Calculated properties

cubic ordered K0.75Rb0.25H (space group No. 221); DFT (PBE); conduction-band effective mass: 0.48 mₑ
trigonal ordered Sc0.5Al0.5N (space group No. 156), (11-20) slab, 8.3 Å thin film; DFT (PBE); IP: 4.05 eV
tetragonal PtAu (space group No. 123), (101) slab, 6.4 Å thin film; DFT (PBE); surface formation energy: 1.61 J/m^2
rhombohedral La2ScAlO6 (space group No. 148), (11-20) slab, 11.1 Å thin film; MACE-MPA-0 (machine-learned potential); surface formation energy: 1.01 J/m^2
Cu2CdSnTe4 (space group I-42m), neutral Cu vacancy, 32-atom cell; r2SCAN meta-GGA; mean radial displacement of the defect's first coordination shell (positive outward): -0.086 angstrom; largest displacement magnitude among host-lattice atoms: 0.117 angstrom
orthorhombic TaNb2C3 (space group No. 71), (010) slab, 8.9 Å thin film; rev-vdW-DF2; E_vac − E_F: 3.96 eV
orthorhombic ordered InP0.6Sb0.4 (space group No. 44), (100) slab, 4.3 Å thin film; PBEsol+D3(BJ); electron affinity (EA): 3.49 eV
TiNbGeSi3 (space group C2); r2SCAN meta-GGA; enthalpy of formation: -0.47 eV atom⁻¹
ZrTiN2 (space group P4/mmm); DFT (PBE); N(E) within ~0.2 eV of E_F: 0.433 states/eV per atom; Fermi velocity averaged over the Fermi surface: 7.034 10⁵ m/s
rhombohedral GeCrTe3 (space group No. 148), two-dimensional (2D) nanosheet, 2L; DFT-LDA; highest spin moment of any atom: 3.265 μ_B
CeAsS (space group P4/nmm), (100) surface, 3.9 Å film; r2SCAN meta-GGA (remark: doubtful: it includes the strain energy of another functional's geometry); surface formation energy: 0.63 J/m^2
SbTe (space group P-3m1), I substituting for Te (site 3 of 3), 1 in 18; PBE+D3(BJ); length of lattice vector a: 4.329 angstrom; unit cell dimension c: 23.15 angstrom; ⟨d⟩ from the doped site to its 6 NNs: 3.346 angstrom; change in average atomic volume: 0.837 %
MgCu4Sn (space group F-43m), Ti substituting for Mg, 1 in 4; DFT (PBE); N(E) within ~0.4 eV of E_F: 0.312 states/eV per atom; spin polarisation in the vicinity of the Fermi level: 26.72 %
W2CoB2 (space group Immm), (100) surface, 9.5 Å film; DFT (PBEsol); surface formation energy: 4.23 J/m^2
alpha-MnTe (space group P63/mmc), (11-20) surface, 6.3 Å film; DFT (PBEsol) (remark: not the ground state); N(E) within ~0.4 eV of E_F: 0.650 states/eV per atom; spin polarisation in the vicinity of the Fermi level: -2.97 %; highest spin moment of any atom: 3.942 μ_B
α-quartz GeO2, (0001) slab, 5.7 Å thin film; DFT (PBEsol); electron affinity (EA): 6.05 eV